optB88-vdW run on Sc4SiGeTe2 (space group P2/m, #10) finished: computed band gap = 0.00 eV